First-principles data

According to PET-MAD-S 1.6+D3(BJ) (machine-learned potential), tellurium-site sulfur in SnCu₂BeTe₄ (space group I4̄) (1 in 16) has a ΔE_sub of -0.62 eV.

At the PET-OMat-S (machine-learned potential) level, copper-site zirconium in Cu₂BaO₂ (space group I4₁/amd) (1 in 12) shows a ΔE_sub of -0.04 eV.

At the HSE06 level, antimony-site tin in Ga₃Au₄La₂Sb (space group P4̄m2) (1 in 4) shows a ΔE_sub of -0.16 eV.

At the r²SCAN level, Sb substituting for Hf in MgV2HfO6 (space group R3) (1 in 4) shows a ΔE_sub of 7.15 eV.